Al3Cu2Rh (space group P-3m1), (11-20) slab, t_film = 4.2 Å by SOGGA -> calculated band gap 0.00 eV
Ca3GeN3 (space group R-3) by DD-r²SCANH -> calculated band gap 1.49 eV
Nb2W, (001)-oriented slab, ca. 10 Å thick by optPBE-vdW -> calculated band gap 0.00 eV
Y3RhPd2InSn2 (space group Amm2), (110) surface, 7.1 Å film by HSE06 -> calculated band gap 0.00 eV
CHf2Se (space group R3m), (11-20) slab, t_film = 8.4 Å by PBEsol -> calculated band gap 0.00 eV
H6NiSr (space group R-3m), (11-20) slab, t_film = 4.7 Å by HSE06 -> calculated band gap 3.96 eV
NbTi (space group P4/nmm), (110) slab, t_film = 6.9 Å by r2SCAN -> calculated band gap 0.00 eV
Al2As4In3Sb (space group Imm2), (100) slab, t_film = 8.5 Å by LDA -> calculated band gap 0.90 eV
Ag4Ga4Se7S (space group P1) by r²SCANh -> calculated band gap 1.59 eV
CoPdPt4 (space group P4/mmm), (110) slab, t_film = 7.7 Å by v2-sregTM -> calculated band gap 0.00 eV
Be3STe3Zn (space group R3m) by B1WC -> calculated band gap 2.57 eV
BaGe2Ru2 (space group Fddd), (010) slab, t_film = 7.9 Å by GAM -> calculated band gap 0.00 eV